Computed values

| Formula | Symmetry | System | Functional | Remark | Result |
|---|---|---|---|---|---|
| VZn7 | No. 225 | - | r²SCAN | - | density of electronic states g(E) within roughly 0.4 eV on either side of the Fermi level 0.319 states/eV per atom |
| Ag3CrTe4 | No. 111 | - | GGA-PBEsol | - | density of electronic states g(E) within roughly 0.4 eV on either side of the Fermi level 0.518 states/eV per atom; spin polarization ratio near the Fermi energy 42.84 %; maximum spin magnetic moment on a single atom 1.866 μB; energy difference ΔE with respect to the P-43m ordered configuration -15.34 meV per atom |
| Hf3N8Sc3V | No. 166 | - | GGA-PBEsol | - | density of electronic states g(E) within roughly 0.4 eV on either side of the Fermi level 0.328 states/eV per atom |
| HgPbSe4Sn2 | No. 74 | Imma ordering, 46% unlike pairs | GGA-PBEsol | doubtful | density of electronic states g(E) within roughly 0.4 eV on either side of the Fermi level 0.304 states/eV per atom |
| CuRu2Ti3 | No. 139 | I4/mmm ordering, 67% unlike pairs | rSCAN | - | density of electronic states g(E) within roughly 0.4 eV on either side of the Fermi level 0.649 states/eV per atom |
| Nb2Se5 | No. 51 | - | GGA-PBEsol | - | density of electronic states g(E) within roughly 0.4 eV on either side of the Fermi level 0.724 states/eV per atom |
| Ba4Co4Ge3Si | No. 107 | -0.5% equibiaxial strain in (001) | GGA-PBEsol | - | density of electronic states g(E) within roughly 0.4 eV on either side of the Fermi level 0.769 states/eV per atom; energy relative to the unstrained structure 0.357 meV per atom; half-trace of the in-plane stress tensor (compression negative) -0.418 GPa |
| Sr4Ir4Ga2SiGe | I4mm | +1.2% uniaxial strain along [100] | TM | - | density of electronic states g(E) within roughly 0.4 eV on either side of the Fermi level 0.485 states/eV per atom |
| FeGaO4 | No. 109 | +1.6% biaxial strain in (001), no Poisson relaxation | GGA-PBEsol | - | density of electronic states g(E) within roughly 0.4 eV on either side of the Fermi level 0.344 states/eV per atom; maximum spin magnetic moment on a single atom 2.032 μB; energy relative to the unstrained structure 6.380 meV per atom; half-trace of the in-plane stress tensor (compression negative) 6.421 GPa |
| Al6Cu3Fe6Mn | No. 5 | - | GGA-PBEsol | - | density of electronic states g(E) within roughly 0.4 eV on either side of the Fermi level 0.986 states/eV per atom; spin polarization ratio near the Fermi energy -2.89 %; maximum spin magnetic moment on a single atom 1.951 μB |
| In2Lu | No. 191 | - | GAM | - | density of electronic states g(E) within roughly 0.4 eV on either side of the Fermi level 0.443 states/eV per atom |
| C2N5Nb7 | No. 71 | - | r²SCAN | - | density of electronic states g(E) within roughly 0.4 eV on either side of the Fermi level 0.415 states/eV per atom |